Calculated properties

We ran r2SCAN+rVV10 on rubidium magnesium chloride (P6_3/mmc, No. 194) and found that its calculated E_g^dir is 5.90 eV.
When FeOCl-type titanium nitride bromide is calculated with HSE06 hybrid DFT, the calculated E_g^dir is 1.57 eV.
We ran HSE06 hybrid DFT on BaBeTiO4 (P3) and found that its calculated E_g^dir is 5.70 eV.
When Tl2TeO3 (Cm) is calculated with HSE06 hybrid DFT, the calculated E_g^dir is 3.07 eV.